Computed values

[r2SCAN-D4//ωB97X-D3(BJ)] gas-phase ion-pair formation e⁻ + GeF(hmds) → GeF⁻ + hmds⁺ (rearranged) + e⁻, hmds: bis(trimethylsilyl)amido (remark: not checked against measurements): thermochemical threshold at 0 K = 8.54 eV
[r2SCAN+rVV10] bare α-Al2O3(0001), reaction AlMe2(OiPr) → AlMe(OiPr)* + Me* (dissociative adsorption), 1.37 nm² cell: ZPE correction to E_ads (before reaction) = 0.04 eV, ZPE correction to ΔEr, separated reactants → product = 0.02 eV
[r2SCAN+rVV10] ferroelectric o-phase (Pca21) Hf0.5Zr0.5O2 (001) layer between two grounded Mo (110) contacts, t = 8 cation planes, ordered alloy, bcc Mo lattice-matched to the film by strain, abrupt single-domain model, P counted from cubic fluorite and pointing bottom to top, interstitial O between planes 1 and 2 (cation planes, from the bottom), one per 79 Å² of interface, uncharged cell (remark: not checked against measurements; the defect may be spread over several sites): formation energy of the added O, relative to O2 at 0 K, uncorrected = -2.31 eV, defect-induced change in total Bader electron population of the bottom electrode's host atoms = -0.52, defect-induced change in total Bader electron population of the top electrode's host atoms = -0.09, Bader charge of the added O = -1.26 e
[rev-vdW-DF2] pristine (111) facet of Pt, ordered monolayer of the phosphonic acid C6H2F5O3P (R-PO(OH)2 → RPO3H* + ½ H2, R = pentafluorophenyl) (remark: not checked against measurements; a small difference, which magnifies errors; at one density or more, includes a rearrangement of the surface): ΔE per added molecule (3.00 → 3.75 molecules/nm², ΔE < 0 favorable) = -1.8 eV, ΔE per added molecule (3.75 → 4.28 molecules/nm², ΔE < 0 favorable) = -0.6 eV
[r2SCAN+rVV10] unsupported (001) nanosheet comprising 6 cationic layers of m-HfO2 (P21/c), (2×1) surface supercell, unpassivated, 2 In_Hf + 1 V_O per 53 Å², dopants in the central layers (remark: not checked against measurements): layer-resolved mean bond-vector change on doping, cation layer 1 from either surface, face-averaged = 0.04 angstrom, layer-resolved mean bond-vector change on doping, cation layer 2 from either surface, face-averaged = 0.08 angstrom, layer-resolved mean bond-vector change on doping, cation layer 3 from either surface, face-averaged = 0.24 angstrom
[LAK on r2SCAN geometries] amorphous oxide of In and Zn in the atomic ratio 2:1, O atom (bonded to 4 In; 3.53 Å from the defect) (the higher in coupling of 2 such) at interstitial H (charge +1; as a hydroxyl; nearest metals In at 2.6 Å, In at 2.7 Å, In at 2.8 Å, In at 2.9 Å and In at 3.0 Å) (remark: such values missed their lab check; a learned potential made the glass): ¹⁷O NMR quadrupolar coupling parameter C_Q = 2.62 MHz
[transition-state theory with Eckart tunneling on ωB97M-V//ωB97X-D3(BJ)] gas-phase protonolysis of MeCpPtMe3 by CH3SH, giving Pt(CH3S)(CH3)3 and MeCpH, MeCpH: 1-methylcyclopentadiene (remark: this method missed its lab check on rates; part of the path wasn't followed, so the barrier may be higher): common logarithm of the high-pressure limiting rate coefficient in cm³ molecule⁻¹ s⁻¹ at 100 °C = -23.3, common logarithm of the high-pressure limiting rate coefficient in cm³ molecule⁻¹ s⁻¹ at 200 °C = -21.5, common logarithm of the high-pressure limiting rate coefficient in cm³ molecule⁻¹ s⁻¹ at 300 °C = -20.4, common logarithm of the high-pressure limiting rate coefficient in cm³ molecule⁻¹ s⁻¹ at 400 °C = -19.5
[r2SCAN meta-GGA] CoSi2 in Fm-3m, Os(i) diffusion (remark: not checked against measurements): activation energy for migration in three dimensions = 2.67 eV, formation energy of the highest transition state for Os migration, referenced to bulk Os = 3.07 eV
[DD-r2SCAN] HfO4Zr in Pc, H–Y defect pair (H(i)–Y(Zr)), spin-polarized, total moment 1 μB at charge state -1 and 0 μB at charge state -2, not the lowest-energy structure but a metastable one at charge state -2 (remark: one charge is never the lowest (negative U)): ΔQ in the one-dimensional configuration coordinate diagram (-1/-2) = 6.30 amu^½ Å, largest atomic displacement between the -1 and -2 charge states = 0.71 angstrom
[HSE06 hybrid DFT] beta-N4Si3, Pd replacing Si (Pd(Si)), charge 0, spin 1, about C1 symmetry, nucleus: N with 2 Si at 1.69 Å and 1 Pd at 1.95 Å, 1.95 Å from the atom with the most spin (remark: the ground state is unsure): isotropic part of the nitrogen-14 hyperfine tensor = 5.94 MHz, ¹⁴N anisotropic hyperfine constant b (A∥ = a + 2b) = 5.14 MHz, spin-up minus spin-down electron count in the atom's Voronoi cell = 0.184 electrons, integrated s spin density inside the atomic PAW sphere = 0.006 electrons, atomic p spin population ρp (PAW sphere) = 0.122 electrons
[HSE06 ΔSCF on r2SCAN+rVV10 geometries] bare (001) surface of monoclinic HfO2, Hf atom (bonded to 4 Cl, and to 2 O of the surface) of intact adsorbed HfCl4, surface coverage 0.95 nm⁻² (remark: its lab check passed, but had no case like this; the surface is metastable, as it has a lower form; partly dissociated, with a bond stretched by over 18%; a bond of the surface opens; less sure for a transition metal in a compound): XPS chemical shift of Hf 4f7/2 from the substrate component = 0.31 eV
[PBEsol ΔSCF on r2SCAN+rVV10 geometries] Ge(100)-(2×1) with every dimer capped by one OH and one H, the OH groups aligned on one side of the row, F atom (bonded to Ge of the surface; one of 2 alike) of reacted F2 (split into 2 × F (on Ge)), surface coverage 0.78 nm⁻² (remark: other products may be lower): F 1s binding energy (referenced to the vacuum level of the adsorbate-free surface, calibrated to one measured line) = 689.10 eV
[ωB97X-D3(BJ)] the reactant complex of the gas-phase protolysis Ti(OH)3Cl + H2O → Ti(OH)4 + HCl, singlet: scissile Ti–Cl bond distance = 2.27 angstrom, MBO of the Ti–Cl bond that breaks in the reaction = 0.92, scissile H–O bond distance = 0.97 angstrom, MBO of the H–O bond that breaks in the reaction = 0.96, r(Ti–O) for the bond made in the reaction = 2.40 angstrom, Ti–O Mayer BO (bond made in the reaction) = 0.29
[DD-r2SCAN] zinc-blende InP in F-43m, As on P's site next to a vacancy of P, in the lowest form on its migration path (remark: a rival form or path lies close; the same calculation in r2SCAN missed its lab check): relaxation volume of the defect with charge -1, electron chemical potential at the VBM = -20.2 Å^3, relaxation volume of the defect with charge -1, electron chemical potential at the CBM = -34.3 Å^3
[ωB97X-D3(BJ)] the reactant complex of the gas-phase ligand exchange RhHCl2 + SiH4 → RhH2Cl + SiH3Cl, triplet: integrated spin density on the atoms of reactant 1 = 1.87
[transition-state theory on r2SCAN+rVV10] glassy MgAl2O4, reaction Al-O + HF → Al-F + H-O of one molecule with one Al-O bond, single site picked for low TS energy, d(Al–O) = 1.84 Å, attacked Al coordination 5 O, leaving O coordination 2 Al + 1 Mg, angles to the bond at that O = 94°, 141° (remark: not checked against measurements; a learned potential made the glass; may be several orders of magnitude too high; the search is unsure in glasses with a metal; the attacked bond doesn't fully break; no tunnelling or back reaction): decadic logarithm of the rate coefficient in s⁻¹ for a molecule in the site neighbouring the bond at 25 °C = 8.8, log10 of the rate in s⁻¹, normalized per bond, at the equilibrium gas loading for 1 bar and 25 °C = 8.8